formula & symmetry & system & theory & result \\
\hline
Ni₂AgCu₅ & C2/m, #12 & +2% biaxial strain in the (010) plane & PET-OMat-S (machine-learned potential) & E(ε) − E(0) 7.334 meV per atom; mean in-plane stress (negative in compression) 4.700 GPa \\
SrPdAs & P-6m2, #187 & on the lattice of BaPdAs & PBEsol & computed Eg 0.00 eV \\